Computed values

* Ga4InPt3La2 [C222], Pb_Ga (site 1 of 3), 1 in 12: rev-vdW-DF2 (remark: doubtful: it includes the strain energy of another functional's geometry) substitution energy 1.53 eV
* MgBeSn2As4 [I-4], Ag substituting for Mg, 1 in 4: MACE-MPA-0 (machine-learned potential) substitution energy 1.37 eV